First-principles data

compound, case, theory, remark, initial-state Zn 1s binding-energy shift (relative to its element's mean in the defect-free film) [eV], initial-state Zn 1s binding-energy shift (relative to the same atom without the defect) [eV]
a-InGaZnO (In:Ga:Zn = 2:1:3), "Zn atom (bonded to 4 O; 3.90 Å from the defect) at an O vacancy holding one H (charge +1; as H on metal; the missing O was bonded to 2 In and 2 Zn; nearest metals Zn at 1.8 Å, In at 2.0 Å, In at 2.5 Å, Zn at 2.7 Å and In at 3.5 Å)", r²SCAN, "not checked against measurements; a learned potential made the glass; without the cell's charged background, about 0.2 eV higher per unit of positive charge; with the core hole its sign may differ", 0.09, 0.01